monoclinic HfO2 (P21/c), Nb on Hf's site next to interstitial N, charge +2, C1 symmetry, atom: the defect's N, with 2 O, 1 Nb and 1 Hf as neighbours / r²SCAN / on-site force constant (stiffest axis, with all other atoms held) 27.2 eV/Å² / on-site force constant (middle axis, with all other atoms held) 18.0 eV/Å² / on-site force constant (softest axis, with all other atoms held) 14.2 eV/Å²
α-quartz silicon(IV) oxide (P3221), Sn_Si–O_i, charge -2, C1 symmetry, atom: the defect's O, with 2 Si and 1 Sn as neighbours / r²SCAN / on-site force constant (stiffest axis, with all other atoms held) 28.0 eV/Å² / on-site force constant (middle axis, with all other atoms held) 20.3 eV/Å² / on-site force constant (softest axis, with all other atoms held) 6.13 eV/Å²
4H-carborundum, C_Si–Sc_Si, 4H polytype, charge 0, Cs symmetry, atom: the defect's C, with 3 C as neighbours / r²SCAN / on-site force constant (stiffest axis, with all other atoms held) 44.0 eV/Å² / on-site force constant (middle axis, with all other atoms held) 28.7 eV/Å² / on-site force constant (softest axis, with all other atoms held) 16.6 eV/Å²
zircon-type hafnium(IV) silicate, P_Si–H_i, charge 0, Cs symmetry, atom: the defect's P, with 1 H and 4 O as neighbours / r²SCAN / on-site force constant (stiffest axis, with all other atoms held) 53.8 eV/Å² / on-site force constant (middle axis, with all other atoms held) 47.6 eV/Å² / on-site force constant (softest axis, with all other atoms held) 42.4 eV/Å²